Formula & Case & Theory & Remark & ¹¹⁵In NQCC (C_Q) [MHz] & Electric field gradient asymmetry parameter \\
\hline
a-InGaZnO$_{4}$ (cooling rate 270 K/ps) & In atom (bonded to 5 O at 2.03 to 2.27 Å), defect-free quenched configuration #6 & DFT (r2SCAN) & such values missed their lab check, which had only other elements; a learned potential made the glass & -238 & 0.29 \\